DFT results

At the r²SCAN shifted to the HSE06 gap level, NaP$_{2}$ [C2/m] shows a calculated onset above band gap of 0.81 eV, an onset of direct absorption at 10 per μm of 2.79 eV, a direct absorption at 589 nm of 0.69 per μm and an efficiency of an ideal solar cell 0.5 μm thick by direct absorption of 11.3 %. At the r²SCAN+rVV10 shifted to the HSE06 gap level, CsTiSe$_{3}$ [P-1] shows a calculated onset above band gap of 0.25 eV, an onset of direct absorption at 10 per μm of 2.11 eV and an efficiency of an ideal solar cell 0.5 μm thick by direct absorption of 23.4 %. At the r²SCAN+rVV10 shifted to the HSE06 gap level, CsKTiS$_{3}$ [C2/c] shows a calculated onset above band gap of 0.00 eV, an onset of direct absorption at 10 per μm of 2.91 eV, a direct absorption at 589 nm of 0.00 per μm and an efficiency of an ideal solar cell 0.5 μm thick by direct absorption of 15.0 %. At the r²SCAN+rVV10 shifted to the HSE06 gap level, C$_{4}$H$_{9}$N$_{9}$O$_{5}$ [P-1] shows a calculated onset above band gap of 0.01 eV, an onset of direct absorption at 10 per μm of 3.80 eV, a direct absorption at 589 nm of 0.00 per μm and an efficiency of an ideal solar cell 0.5 μm thick by direct absorption of 8.6 %. According to r²SCAN+rVV10 shifted to the HSE06 gap, Cd$_{2}$As$_{3}$I [C2/c] has a calculated onset above band gap of 0.43 eV, an onset of direct absorption at 10 per μm of 2.21 eV, a direct absorption at 589 nm of 7.6 per μm and an efficiency of an ideal solar cell 0.5 μm thick by direct absorption of 18.4 %. At the r²SCAN+rVV10 shifted to the HSE06 gap level, Tl2TbHoS4 [P2/m] (remark: 4f levels left out) shows a calculated onset above band gap of 1.24 eV, an onset of direct absorption at 10 per μm of 3.73 eV, a direct absorption at 589 nm of 0.00 per μm and an efficiency of an ideal solar cell 0.5 μm thick by direct absorption of 1.5 %. At the r²SCAN shifted to the HSE06 gap level, LaAuO [R-3m] shows a calculated onset above band gap of 0.82 eV, an onset of direct absorption at 10 per μm of 1.76 eV, a direct absorption at 589 nm of 18 per μm and an efficiency of an ideal solar cell 0.5 μm thick by direct absorption of 12.0 %. At the r²SCAN+rVV10 shifted to the HSE06 gap level, CrGeSe$_{3}$ [R-3] shows a calculated onset above band gap of 0.36 eV, an onset of direct absorption at 10 per μm of 2.31 eV, a direct absorption at 589 nm of 3.9 per μm and an efficiency of an ideal solar cell 0.5 μm thick by direct absorption of 18.4 %.